Computed values

According to HSE, Cu1 Rb1 Se1 (P63/mmc, no. 194) has a mean atomic volume of 26.7 Å³/atom.